Simulation summary

At the rev-vdW-DF2 level, CsRbPdBr5Cl (Imm2) (remark: doubtful) shows an electron band mass of 0.48 m_e.